DFT results

We ran hybrid DFT (HSE06) on interstitial N next to interstitial N in monoclinic HfO2 in P21/c (charge -1, spin 1/2, about Ci symmetry, nucleus: Hf with 7 O at 2.09 to 2.35 Å and 2 N at 2.12 to 2.82 Å, 2.12 Å from the atom with the most spin, mean of 2 alike) (remark: hardly checked against measurements for such a metal; the orbital term is left out, and may be large; the isotropic part lacks core polarization) and found that its principal ¹⁷⁷Hf hyperfine value (smallest in size) is 94.0 MHz, its principal ¹⁷⁷Hf hyperfine value (middle in size) is 96.2 MHz and its principal ¹⁷⁷Hf hyperfine value (largest in size) is 128 MHz.